First-principles data

When Na$_2$PdPtIn (P2/m, No. 10) is calculated with r2SCAN+rVV10, the density is 7.20 g/cm³, the energy above competing phases is 75 meV/atom, the cohesive energy is 3.40 eV/atom and the states at Fermi level is 0.31 per eV per atom.

We ran r2SCAN+rVV10 on ScOF (P4/mmm, No. 123) and found that its density is 3.64 g/cm³, its energy above competing phases is 181 meV/atom and its cohesive energy is 6.60 eV/atom.

When Zn$_2$Be$_4$SeS$_5$ (Cm, No. 8) is calculated with r2SCAN+rVV10, the density is 3.44 g/cm³ and the cohesive energy is 4.17 eV/atom.

We ran r2SCANh on SnSb$_{32}$O$_{47}$ (P1, No. 1) and found that its density is 5.49 g/cm³.

We ran DFT (r2SCAN) on CsBa$_2$La$_4$Al$_3$Ti$_2$Ta$_2$O$_{22}$ (P2$_1$/c, No. 14) and found that its density is 6.60 g/cm³, its energy above competing phases is 29 meV/atom and its cohesive energy is 6.72 eV/atom.

When MgPdIn (F-43m) is calculated with DFT-PBEsol, the density is 6.55 g/cm³, the energy above competing phases is 70 meV/atom and the states at Fermi level is 0.46 per eV per atom.

We ran DFT (r2SCAN) on Cu$_2$Ga$_3$Al$_3$TeS$_9$ (P1, No. 1) and found that its density is 3.64 g/cm³, its energy above competing phases is 51 meV/atom and its cohesive energy is 3.97 eV/atom.

We ran DFT (r2SCAN) on In4Al5As9 (I-4m2) and found that its density is 4.65 g/cm³ and its energy above competing phases is 16 meV/atom.

We ran DFT (r2SCAN) on BaAl$_2$Si$_2$O$_8$ (P$\bar{3}$, No. 147) and found that its density is 3.28 g/cm³, its energy above competing phases is -47 meV/atom and its cohesive energy is 6.45 eV/atom. Experimentally, BaAl2Si2O8 (barium feldspar, C2/c) has a density of 3.37 g/cm³.

When K$_2$LiPtF$_5$ (P4/mmm, No. 123) is calculated with r2SCAN+rVV10, the density is 4.97 g/cm³ and the cohesive energy is 4.07 eV/atom.

We ran DFT (r2SCAN) on CuGe7V8O32 (Cm) and found that its density is 5.36 g/cm³, its energy above competing phases is 37 meV/atom and its cohesive energy is 5.47 eV/atom.

We ran r2SCAN+rVV10 on NbS (P4/nmm, No. 129) and found that its density is 6.59 g/cm³, its energy above competing phases is 214 meV/atom, its cohesive energy is 5.88 eV/atom and its states at Fermi level is 0.61 per eV per atom.

When ZrSn (Cmcm, No. 63) is calculated with DFT (r2SCAN), the density is 7.53 g/cm³, the energy above competing phases is 95 meV/atom, the cohesive energy is 4.95 eV/atom and the states at Fermi level is 0.49 per eV per atom.

When LaBO$_3$ (R$\bar{3}$c, No. 167) is calculated with DFT (r2SCAN), the density is 4.69 g/cm³, the energy above competing phases is 67 meV/atom and the cohesive energy is 7.00 eV/atom. In experiments on LaBO3 (high-temperature monoclinic, P21/m), the density is 5.12 g/cm³ (X-ray density).

We ran r2SCAN+U on Mg$_8$Ni$_{15}$RhO$_{24}$ (Cmm2, No. 35) and found that its density is 5.83 g/cm³ and its energy above competing phases is 37 meV/atom.

When Rb$_3$As$_2$Br$_9$ (P$\bar{3}$m1, No. 164) is calculated with r2SCAN+rVV10, the density is 4.15 g/cm³, the energy above competing phases is -39 meV/atom and the cohesive energy is 2.75 eV/atom.

When Ta5CN4 (Amm2) is calculated with DFT (r2SCAN), the density is 14.83 g/cm³, the energy above competing phases is 84 meV/atom, the cohesive energy is 7.76 eV/atom and the states at Fermi level is 0.40 per eV per atom.

When AgCd$_2$AlS$_4$ (Pmn2$_1$, No. 31) is calculated with r2SCAN+rVV10, the density is 4.40 g/cm³, the energy above competing phases is -2 meV/atom and the cohesive energy is 3.58 eV/atom.

We ran DFT (r2SCAN) on NaHf$_4$Nb$_6$Sn$_4$C$_8$ (P2/m, No. 10) and found that its density is 8.38 g/cm³, its energy above competing phases is 31 meV/atom, its cohesive energy is 6.72 eV/atom and its states at Fermi level is 0.23 per eV per atom.

We ran DFT (r2SCAN) on KNi$_{34}$Zn$_{23}$GaGe$_5$ (Cmmm, No. 65) and found that its density is 8.69 g/cm³, its cohesive energy is 3.53 eV/atom and its states at Fermi level is 0.426 per eV per atom.

When L12 LaSn$_3$ (Pm$\bar{3}$m, No. 221) is calculated with DFT (r2SCAN), the density is 7.43 g/cm³, the energy above competing phases is 3 meV/atom, the cohesive energy is 3.99 eV/atom and the states at Fermi level is 0.71 per eV per atom.

We ran r2SCAN+rVV10 on CdGe$_3$S$_4$ (R$\bar{3}$m, No. 166) and found that its density is 4.36 g/cm³, its energy above competing phases is 94 meV/atom and its cohesive energy is 3.56 eV/atom.

When Li2UN2 (P-3m1) is calculated with r2SCAN+D4, the density is 8.08 g/cm³ and the energy above competing phases is 39 meV/atom.

When Y$_2$BiO$_2$ (I4/mmm, No. 139) is calculated with r2SCAN+rVV10, the density is 6.98 g/cm³, the energy above competing phases is -71 meV/atom, the cohesive energy is 6.38 eV/atom and the states at Fermi level is 0.12 per eV per atom.